DFT results

## monoclinic Ru6CuRhAl16 in C2/m
r2SCAN meta-GGA results
average bond length from Cu to its 14 closest atoms: 2.789 angstrom
average bond length from Rh to its 14 closest atoms: 2.798 angstrom